- Ga2Al4P3Bi3 [P-4m2]: SOGGA calculated band-gap energy 0.0 eV
- BaMg2As2 [I4/mmm]: GGA-PBEsol calculated band-gap energy 0.4 eV
- CuAl2S3Br [Cm]: PET-MAD-S 1.6 (machine-learned potential) Hill-averaged shear modulus G_H 25.33 GPa, E_VRH 64.37 GPa, largest normal-mode wavenumber at the simulation cell's Brillouin-zone center 454.8 1/cm, polycrystalline Poisson's ratio ν (Hill average) 0.271, speed of sound (longitudinal, polycrystalline) 4.976 km s⁻¹, transverse wave speed c_T in a polycrystalline solid 2.790 km s⁻¹
- RbK2LaCl6 [R3]: r²SCAN minimum optical phonon frequency ω_min at the Γ point (imaginary modes negative) 52.47 1/cm, mean high-frequency relative permittivity 2.323, directionally averaged long-wavelength refractive index 1.524, optical anisotropy Δn (n_e − n_o) -0.006
- TaAgPd [Ama2]: HSE calculated band-gap energy 0.0 eV
- BaMgSbH [P3m1]: r²SCAN mean high-frequency relative permittivity 7.779, directionally averaged long-wavelength refractive index 2.789, optical anisotropy Δn (n_e − n_o) -0.164
- Cu2CdSnS2Se2 [C2], biaxial ε_∥ = -0.75%, (001) plane: GGA-PBEsol cell volume per atom 22 A^3/atom
- In3GaSe3S [Cm]: r2SCAN+D3(BJ) (remark: without LO-TO splitting) highest Γ-point phonon frequency 288 1/cm
- alpha-Sn [Fd-3m], +1% biaxial strain in the (110) plane: PET-OMat-S (machine-learned potential) E_strain 1.436 meV atom⁻¹, average in-plane normal stress (+ tensile, − compressive) 0.605 GPa
- YMg3Pt4Sb4 [P-43m]: r²SCAN crystallographic density D_x 9.148 g/cc, mean NN distance 2.743 Å, lattice parameter along the a axis 6.378 Å, average nearest-neighbor distance around Mg (CN = 4) 2.744 Å, average nearest-neighbor distance around Y (CN = 4) 2.818 Å
- CsLiZnF6 [P312], cell parameters taken from CsLiHgF6: GGA-PBEsol (remark: without LO-TO splitting) highest Γ-point phonon frequency 438 1/cm
- Sr2SSe [P4/mmm], under biaxial strain of -2.25% in the (110) plane, other dimensions fixed: optB86b-vdW E_strain 13.34 meV atom⁻¹, average in-plane normal stress (+ tensile, − compressive) -3.422 GPa